According to scalar-relativistic ωB97M-V, a two-atom system of uncharged B and C in free space (head-on approach along the lowest potential curve found, at the stated c.m. energy) (remark: not checked against measurements) has a minimum approach distance at an energy of 1 eV of 1.055 Å, a minimum approach distance at an energy of 3 eV of 1.009 Å, a minimum approach distance at an energy of 10 eV of 0.896 Å, a minimum approach distance at an energy of 30 eV of 0.733 Å, a minimum approach distance at an energy of 100 eV of 0.4922 Å and a minimum approach distance at an energy of 300 eV of 0.3152 Å.

At the scalar-relativistic Hartree-Fock level, an isolated pair of neutral Mn and Ge atoms (lowest electronic state found, head-on collision, by centre-of-mass energy) (remark: not checked against measurements) shows a minimum approach distance at an energy of 1 eV of 2.024 Å, a minimum approach distance at an energy of 3 eV of 1.865 Å, a minimum approach distance at an energy of 10 eV of 1.595 Å, a minimum approach distance at an energy of 30 eV of 1.301 Å, a minimum approach distance at an energy of 100 eV of 1.018 Å and a minimum approach distance at an energy of 300 eV of 0.773 Å.